{"formula": "orthorhombic Co8InSiAl6", "sg": "Fmmm", "case": "magnetic ordering: ferromagnetic", "xc": "GGA-PBEsol", "theoretical energy gap [eV]": 0.00}